Computed values

[transition-state theory on optB88-vdW//r²SCAN+rVV10] Cu2O(100) with a bridging OH density of 5.6 nm⁻², as a model of the native oxide on Cu, reaction C3H9Si* + H2O → C3H10OSi + H* at a full inhibitor layer of (dimethylamino)trimethylsilane (bound by SiMe3(NMe2) + H* → SiC3H9* + C2H7N; 2.8 per nm²), in-plane cell area 1.43 nm², pressure of the gas 10 Pa (remark: r2SCAN+rVV10 missed its lab check on layers' densities and losses; with estimated vibrations): log10 of the first-order rate constant for reaction of the adsorbed species, in s⁻¹, at 250 °C = 2.4
[DD-PBE0 on HSE06 geometries] diamond cubic Si (Fd-3m), interstitial Re, charge -1, spin 1, about Td symmetry, nucleus: Si with 4 Si at 2.35 to 2.36 Å, 4.49 Å from the atom with the most spin, mean of 12 alike (remark: sensitive to the k-mesh): integrated spin magnetization in the atom's Voronoi volume = 0.012 electrons